First-principles data

| Crystal | Space group | System | Method | G0W0 electron effective mass along the lightest direction [m0] | m_e* (G0W0, heaviest direction) [m0] | Assured DOS mass m_d* for electrons from G₀W₀ [m0] | Electron complexity factor (G0W0) | Assured electron complexity factor (G0W0) |
|---|---|---|---|---|---|---|---|---|
| BaSi6N8 | Imm2, No. 44 | start: r²SCAN, carriers: electrons | G₀W₀@r2SCAN | 1.03 | 1.86 | 1.93 | 1.8 | 1.8 |